{"formula": "methylated amorphous SiO2 with 2.8 × 10¹⁴ Si-CH3/cm² and 1.4 × 10¹⁴ OH/cm² (SiOCH model)", "case": "bis(cyclopentadienyl)dimethylhafnium adsorbed, slab cell with a surface area of 1.45 nm²", "xc": "r2SCAN+rVV10", "remark": "one patch of a glass that a learned potential made; the slab may have a lower form", "shift in the slab cell's dipole moment caused by adsorption (positive end towards vacuum counted as positive) [e Å]": -0.09, "ΔE_ZPE of adsorption [eV]": 0.04, "harmonic-limit adsorption entropy at 250 °C, 1 bar [J/(mol K)]": -193}